low-density amorphous InGaZnO₄ (5.53 g/cm³), O atom (of a hydroxyl; neighbours Zn at 2.03 Å (which has 4 O), Zn at 2.05 Å (4 O), In at 2.47 Å (6 O); H at 0.968 Å; 0.97 Å from the defect) at interstitial H (charge +1; as a hydroxyl; nearest metals Zn at 2.5 Å, Zn at 2.5 Å, In at 2.8 Å, Zn at 3.4 Å and In at 3.5 Å), 1 eV broadening applied, energy calibrant: measured ZnO peak by r2SCAN with half a core hole (remark: such values missed their lab check; a learned potential made the glass) → E_onset (O K-edge, σ = 0.25 Mb) 533.82 eV, centre of gravity of the oxygen K-edge X-ray absorption spectrum over 528–548 eV 539.75 eV, O K-edge XAS peak position (1st of 3 peaks) 536.1 eV, energy of the 2nd of 3 maxima in the oxygen K-edge X-ray absorption spectrum 539.2 eV, E_peak (O K-edge absorption, peak 3 of 3) 545.3 eV
α-Al₂O₃ (R3̄c), N_O center, spin magnetic moments of 0 and 1 μB in charge states +3 and +2, respectively by HISS (remark: it has rearranged away from the named sites; a lower electronic state was found; such barriers missed their lab check, and real ones can be far lower) → Marcus barrier for electron capture in charge state +3 0.72 eV, classical hole capture barrier at charge +2 from the configuration coordinate diagram 0.44 eV, activation barrier for capture of a hole at charge +2, Marcus model 0.46 eV
alpha-quartz GeO₂, v_O-Y_Ge, charge 0, spin 1/2, about C1 symmetry, nucleus: O with 2 Ge at 1.77 to 1.78 Å and 1 Y at 2.90 Å, 1.78 Å from the atom with the most spin by PBEsol on HSE06 geometries (remark: this charge is never the stable one) → isotropic ¹⁷O hyperfine constant A_iso -39.4 MHz, axial component of the ¹⁷O hyperfine tensor, (A∥ − A_iso)/2 -17.0 MHz, C_Q(¹⁷O) -6.04 MHz, spin density integrated over the atom's Voronoi cell 0.102 electrons
p(2×2) asymmetric-dimer reconstruction of clean Ge(100), C atom (in CH3; bonded to 3 H, and to Ge of the surface) of reacted Pt(MeCp)Me3 (split into C8H13Pt (on Ge) and CH3 (on Ge)), adsorbed at an areal density of 0.78/nm² by PBEsol ΔSCF on r2SCAN+rVV10 geometries (remark: its lab check passed, but had no case like this; other products may be lower) → C 1s core-level binding energy (CLBE, from the surface's pre-adsorption vacuum level, aligned to one measured peak) 288.44 eV
hydroxylated (1̄11) face of monoclinic-phase HfO₂ bearing 2.3 terminal and 2.3 bridging OH groups per square nanometer, C atom (bonded to H and 2 C) of intact adsorbed 2,2,6,6-tetramethyl-3,5-heptanedione (enol), adsorbed at an areal density of 0.57/nm² by PBEsol ΔSCF on r2SCAN+rVV10 geometries (remark: not checked against measurements; at best metastable, as a reacted form is lower) → core-level C 1s binding-energy shift (relative to C bonded to H and 2 C in gaseous Hthd) 0.15 eV
amorphous In-Ga oxide (In:Ga = 2:1), O atom (bonded to 4 In at 2.13 to 2.23 Å), defect-free, quenched sample 7 by HSE06 on r2SCAN geometries (remark: such values missed their lab check; a learned potential made the glass) → NQCC C_Q for ¹⁷O -2.59 MHz
(101) face of alpha-cristobalite SiO₂ with 2.4 O-bound trimethylsilyl groups and 2.4 OH groups per square nanometre, Cl atom (bonded to Mo; accepting an H bond from O; one of 2 alike) of intact adsorbed MoCl5, adsorbed at an areal density of 0.61/nm² by r2SCAN on r2SCAN+rVV10 geometries (remark: one of several forms of this termination) → Cl Bader charge (ground state) -0.51 e, q_Bader(Cl) with the core hole (hole charge included) 0.06 e, core-hole-induced increase in the adsorbate's Bader electron count (overestimates CT) 0.17
CH₃OH adsorbed on Ru(101̄5) precovered with 1.2 dmbd per nm², 1.69 nm² cell, dmbd: 2,3-dimethylbutadiene by rev-vdW-DF2 (remark: this method missed its lab check on clean surfaces; the clean surface's cell may differ in width) → adsorption energy difference from the bare surface (positive if weaker) 0.07 eV
splitting of chemisorbed AlH(CH₃) into adsorbed Al(CH₃) and a hydrogen adatom on Al-terminated Ni₂Al₃(101̄1) by optB88-vdW//rev-vdW-DF2 (remark: the same calculation in rev-vdW-DF2 missed its lab check) → intrinsic activation energy of the surface step, from the adsorbed reactant 0.23 eV
W(NtBu)2(NMe2)2 adsorbed on bare Pt(111), undissociated, 0.60 molecules/nm² by rev-vdW-DF2 → minimum W-Pt distance between adsorbate W and surface Pt 2.62 Å
w-AlN, Mg_Al-Mg_Al, charge -1, spin 1/2, about Cs symmetry, nucleus: N with 2 Al at 1.86 Å and 2 Mg at 2.07 to 2.14 Å, with the most spin by hybrid DFT (HSE06) → nitrogen-14 hyperfine interaction tensor eigenvalue closest to zero -17.2 MHz, ¹⁴N A-tensor eigenvalue of intermediate magnitude -17.7 MHz, ¹⁴N HFC tensor principal value of greatest magnitude 82.0 MHz, core-polarization correction to the ¹⁴N Fermi-contact hyperfine coupling -32.8 MHz
β-Si3N4(10-10) with 4.5 NH2 and 4.5 NH per nm², etch step (*N)3SiF + HF(g) + H2O(g) → (*N)2SiF2 + *NH + H2O(g) (HF breaking the Si-N back bond, with H2O as the proton's relay), 1.32 nm² cell by r2SCAN+rVV10 → product Si-F bond length (new bond) 1.60 Å, product N-H bond length (new bond) 1.02 Å
amorphous AlOF (a-AlOF), ligand transfer F* + SiCl(CH3)3 → Cl* + SiF(CH3)3, which hands Cl to a top Al atom (originally bonded to 4 F and 2 O), 1.39 nm² slab cell by transition-state theory on ωB97M-V//r2SCAN+rVV10 (remark: r2SCAN+rVV10 missed its lab check on barriers; one site of one small amorphous model; the starting site has a lower form) → log10 of the rate constant (s⁻¹) from the adsorbed state at 150 °C 0.4, log10 of the rate constant (s⁻¹) from the adsorbed state at 250 °C 2.8, log10 of the rate constant (s⁻¹) from the adsorbed state at 350 °C 4.3
aqueous conversion of [VO(C6H6O7)(OH)(H2O)] (distorted octahedral, singlet, ligand bound by 1 alcohol O and 2 carboxyl O, protonated at carboxyl O ×2) to [VO(C6H7O7)(OH)2] (octahedral, singlet, ligand bound by 1 alcohol OH and 2 carboxyl O, protonated at carboxyl O ×2 and coordinated alcohol O), balanced by liquid water; ligand, in any protonation state: citrate by ωB97M-V/SMD//B3LYP-D4 with no outer waters (remark: not checked against measurements) → standard Gibbs energy difference (products − reactants) at 25 °C 7.6 kJ mol⁻¹
the aqueous equilibrium [Ce(C5H7O2)(H2O)6]³⁺ + H2O ⇌ [Ce(C5H7O2)(OH)(H2O)6]²⁺ + H⁺, ligand, in any protonation state: acetylacetonate by PBE0-D3(BJ)/SMD//B3LYP-D4 with no outer waters and a literature proton hydration energy (remark: the same calculation in ωB97M-V/SMD missed its lab check; the method's mean absolute error on like measurements is 4.1 log units) → acid dissociation exponent at 25 °C 1.1
reaction H2* + Cl* → HCl* + H* on Ni-terminated δ-Ni2Si(100) (axes b < a < c) precovered with 5.7 Cl per nm², slab cell with a surface area of 1.05 nm² by harmonic transition-state theory on rev-vdW-DF2 (remark: this method missed its lab check on clean surfaces' barriers; an adsorbed state may be short-lived) → log10(k_rev/s⁻¹) at 300 °C, per site at unit coverages 8.3
rutile SnO₂, clean (110) surface, ordered monolayer of the amine C12H27N (R-NH2 → RNH2*, R = dodecyl), molecular coverage 3.11 nm⁻², 2 per periodic cell by optB88-vdW on rev-vdW-DF2 geometries (remark: this kind of calculation missed its lab check; sensitive to the slab's thickness; such changes were mostly too negative) → coating-induced vacuum level shift without band bending -2.45 eV
amorphous oxide of Ga and Zn in the atomic ratio 2:1, O atom (bonded to 2 Ga and 1 Zn; 2.73 Å from the defect) at interstitial H (charge +1; as a hydroxyl; nearest metals Ga at 2.3 Å, Zn at 2.5 Å, Zn at 2.5 Å, Ga at 2.9 Å and Ga at 3.1 Å) by DFT (r2SCAN) (remark: not checked against measurements; a learned potential made the glass; without the cell's charged background, about 0.2 eV higher per unit of positive charge; with the core hole its sign may differ) → O 1s binding energy shift in the initial-state approximation, relative to the O mean in the pristine film 0.44 eV, initial-state O 1s core-level binding energy shift relative to the same atom in the defect-free structure 0.18 eV
Si₃Ge (P-4m2) at a substitutional Pb doping level of 1.5×10²¹/cm³ (12.5% of Ge positions), ordered-alloy model without spin-orbit coupling, periodic arrangement of neutral dopant atoms, undoped bulk r2SCAN cell dimensions by LAK on r2SCAN geometries (remark: not checked against measurements) → CB velocity ratio (doped/undoped, corrected for zone folding, at the E_F expected for 1 e⁻ per dopant) 1.02, Bloch character of the unfolded conduction band at the filling level for one electron per dopant atom 97 %, projection of the conduction band onto Pb atoms at the Fermi energy for one electron per dopant atom 5.7 %, fraction of the conduction band on the replaced host atom prior to doping, at the filling level for one electron per dopant 4.4 %
amorphous oxide of Ga and Zn in the atomic ratio 1:2, O atom (bonded to 4 Zn; 3.89 Å from the defect) at interstitial H (charge -1; as H on metal; nearest metals Zn at 1.6 Å, Zn at 2.0 Å, Zn at 2.7 Å, Zn at 2.9 Å and Zn at 3.0 Å) by LAK on r2SCAN geometries (remark: such values missed their lab check; a learned potential made the glass; usually not the lowest form at this charge; includes a lasting rearrangement of the glass) → NQCC C_Q for ¹⁷O 0.98 MHz
amorphous oxide of In and Ga in the atomic ratio 3:1, In atom (bonded to 5 O; to 4 O without the defect; 3.88 Å from the defect) at an O vacancy holding two H (charge 0; as two H on metals; the missing O was bonded to 2 In and 2 Ga; nearest metals Ga at 1.8 Å, In at 2.3 Å, Ga at 2.5 Å, In at 2.6 Å and Ga at 3.5 Å) by LAK on r2SCAN geometries (remark: such values missed their lab check, which had only other elements; a learned potential made the glass) → ¹¹⁵In NQCC (C_Q) -300 MHz
MgO (Fm-3m), Sc on Mg's site next to Sc on Mg's site, charge 0, spin 1, about D2h symmetry, nucleus: Sc with 6 O at 2.17 to 2.25 Å, part of the defect and with the most spin, mean of 2 alike by hybrid DFT (HSE06) (remark: not checked against measurements; the sign means little, as η is near 1) → ⁴⁵Sc quadrupolar coupling constant C_Q 4.87 MHz, η_Q 0.96
cubic (zinc-blende) ZnS(110) with H₂S adsorbed two-thirds molecularly and one-third dissociatively as SH and H, at one molecule per surface Zn site, band of the Zn-S stretch of SH bonded to Zn (one mode per cell) at the reacting site before the step S-H* + MoO2Cl2 → S-MoO2Cl* + HCl, 1.2 nm² per periodic cell by rev-vdW-DF2 (remark: not checked against measurements; less sure, as it couples to atoms that were held) → absolute IR intensity A per cell (E-field perpendicular to the surface) 3.5 km/mol
gaseous AsH2I, name: iodoarsine by binary-encounter-Bethe (BEB) theory on G0W0 levels//ωB97X-D3(BJ) (remark: not checked against measurements) → total electron impact ionisation cross-section at 70 eV 10.5 Å², total electron impact ionisation cross-section at 100 eV 9.56 Å², total electron impact ionisation cross-section at 200 eV 6.86 Å², total electron impact ionisation cross-section at 500 eV 3.72 Å², total electron impact ionisation cross-section at 1000 eV 2.18 Å²